Ag₂Al₆AsP₃S₄ (space group P2/m, #10) | DFT-HSE06 | theoretical direct band gap: 2.88 eV
Zr₃TeO₈ (space group P1̄, #2) | DFT-r2SCAN | theoretical direct band gap: 3.41 eV